First-principles data

r²SCAN+rVV10 predicts that a W atom (in Cl3W; bonded to 3 Cl, and to 3 Ru of the surface) of reacted WCl5 (split into Cl3W (on Ru) and 2 × Cl (on Ru)) on bare (0001)-oriented ruthenium surface (adsorbate coverage of 0.99 per nm²) (remark: other products may be lower) has a shortest W–Cl bond of 2.32 angstrom, a length of the longest tungsten–chlorine bond of 2.43 angstrom, a distance from W to the nearest surface Ru atom of 2.24 angstrom, a longest W–Ru(surf) bond length of 2.88 angstrom and a vertical offset Δz from the highest non-H atom of the pre-adsorption surface of 2.0 angstrom. r²SCAN+rVV10 predicts that a W atom (in Cl4W; bonded to 4 Cl, and to Si and 2 Ni of the surface) of reacted WCl6 (split into Cl4W (on Ni and Si) and 2 × Cl (on Si)) on bare NiSi(010), in the setting Pnma, whose b is the shortest axis (coverage 0.89 per nm²) (remark: the thin slab distorts; the surface is metastable, as it has a lower form; other products may be lower) has a shortest W–Cl bond of 2.26 angstrom, a length of the longest tungsten–chlorine bond of 2.41 angstrom, a distance from adsorbate W to the bonded surface Si atom of 2.42 angstrom, a distance from W to the nearest surface Ni atom of 2.63 angstrom, a longest W–Ni(surf) bond length of 2.72 angstrom and a vertical offset Δz from the highest non-H atom of the pre-adsorption surface of 2.2 angstrom.